Computed values

Pca2_1 ZrO₂ (111) slab in vacuum (5 cation layers), polar direction c, strained +3% along both in-plane directions, no surface passivation by r2SCAN+rVV10 (remark: not checked against measurements) → mean bond distance from O to its 2 nearest-neighbor cations at the surface the polarization points toward 2.03 Å, mean net Bader charge of O coordinated to 2 metal atoms at the positive polar face -1.28 e, mean bond distance from O to its 3 nearest-neighbor cations at the surface the polarization points toward 2.17 Å, mean net Bader charge of O coordinated to 3 metal atoms at the positive polar face -1.34 e, mean bond distance from O to its 4 nearest-neighbor cations at the surface the polarization points toward 2.23 Å, mean net Bader charge of O coordinated to 4 metal atoms at the positive polar face -1.35 e
a free-standing (101) film of 7 cation layers cut from non-polar orthorhombic (Pbcn) HfO2, indexed on a 4.9 × 5.7 × 5.2 Å cell, bare by r2SCAN+rVV10 (remark: not checked against measurements) → ⟨M–O⟩ bond length of 2-coordinated O at the lower-vacuum-level termination 2.00 Å, mean net Bader charge of O with 2 nearest-neighbor cations at the face with the lower E_vac -1.26 e, ⟨M–O⟩ bond length of 3-coordinated O at the lower-vacuum-level termination 2.13 Å, mean net Bader charge of O with 3 nearest-neighbor cations at the face with the lower E_vac -1.34 e